- (001)-oriented polar orthorhombic Hf$_{0.5}$Zr$_{0.5}$O$_2$ (space group Pca2_1) between short-circuited titanium-terminated TiN(111) electrodes, 8 cation planes thick, ordered alloy, rock-salt TiN strained to fit the film, abrupt single-domain model, polarization counted from cubic fluorite, with 1 O added for each outermost cation at its top interface, polarized away from the top interface, at the interface that the polarization points toward: r²SCAN+rVV10 (remark: not checked against measurements; the film became distorted at an interface; the film reconstructed here) interfacial O–Ti contact density (O in the film, Ti in the electrode) 22.7 per nm², minimum O(film)–Ti(electrode) interatomic distance d$_{min}$ 2.08 angstrom, mean interfacial bond length between film O and electrode Ti 2.18 angstrom, interfacial Hf–Ti contact density (Hf in the film, Ti in the electrode) 12.6 per nm², minimum Hf(film)–Ti(electrode) interatomic distance d$_{min}$ 2.87 angstrom, mean interfacial bond length between film Hf and electrode Ti 3.27 angstrom